Computed values

The P_S defect in ordered Cd₀.₅Zn₀.₅Se₀.₅S₀.₅ [Pmm2] (1-in-8 replacement) was studied in r²SCAN, where its substitution energy equals 2.45 eV.

Within LDA, the Bi_Ge defect (next to 3 Ge and 1 Sn) in SnGeSi [P3m1] (1-in-8 replacement) (remark: doubtful: it includes the strain energy of another functional's geometry) is found to have a substitution energy of 0.80 eV.

Within r²SCAN, the Sb_Cd defect in Pb₃CdTe₄ [R3̄m] (1-in-4 replacement) is found to have a substitution energy of 1.30 eV.

Within LDA, the S_N defect in wurtzite gallium nitride [P6₃mc] (-0.75% (0001) epitaxial strain, dopant fraction 1/18) (remark: doubtful: it includes the strain energy of another functional's geometry) is found to have a substitution energy of 2.89 eV.